Crystal	Symmetry	Method	Remark	Result
Ga2Cu5Y12	No. 44	r2SCAN	-	magnetic moment per atom 0.00 μ_B/atom
FeOsO4	P2/c	r2SCAN+U	-	modulus of elasticity in shear 58.6 GPa; elastic modulus (E) 159 GPa
TaTiAlO6	No. 3	r2SCAN	-	theoretical bandgap 3.21 eV
NiCo2O5B	No. 10	r2SCAN	-	Fermi-level density of states 0.05 per eV per atom
Dy3Mg13	Im-3m	PBE	-	enthalpy of formation -0.03 eV/atom
BiMn2Na5P2	No. 63	r2SCAN+rVV10	-	magnetic moment per atom 0.00 μ_B/atom
ZrIn2I6	No. 14	r2SCAN+rVV10	-	ΔE for I(s) release 1.04 eV/atom; first-stage gravimetric iodine release capacity 11.7 %
Mn19MgO20	No. 6	r2SCAN+U	-	magnetic moment per atom 0.12 μ_B/atom
SnPt2Ca5	No. 140	PBE	-	mean atomic volume 28.1 Å³/atom
Ti2O3	C2/m	r2SCAN	the magnetic order is undecided	magnetic moment per atom 0.13 μ_B/atom
GaFeMnO4	No. 74	r2SCAN	-	mean atomic volume 10.8 Å³/atom
MnTl3Na2O4	No. 1	r2SCAN	-	magnetic moment per atom 0.00 μ_B/atom
AgCsS	No. 63	PBE	-	mass density 3.48 g/cm3; decomposition energy ΔE_d (compound minus competing phases) -40 meV per atom; atomization energy per atom 2.84 eV/atom
lanthanum metaborate	No. 4	HSE06	-	theoretical bandgap 7.16 eV
Ba3Sc4O9	R-3m	r2SCAN	-	mass density 5.30 g/cm3; decomposition energy ΔE_d (compound minus competing phases) -14 meV per atom; atomization energy per atom 6.51 eV/atom
Al3CrO6	Cm	r2SCAN+U	-	magnetic moment per atom 0.00 μ_B/atom